DFT results

DFT (r2SCAN) predicts that TiPd8Zn2 in C2/m has a titanium 3d density of states at the Fermi energy per eV per titanium atom of 1.39, a palladium 4d density of states at the Fermi energy per eV per palladium atom of 0.34 and a zinc 3d density of states at the Fermi energy per eV per zinc atom of 0.011.